DFT (r2SCAN) run on monoclinic Y₂AlTeSeBr₃Cl₂ [#5] finished: density = 3.54 g/cm³, energy above competing phases = 27 meV/atom, cohesive energy = 4.22 eV/atom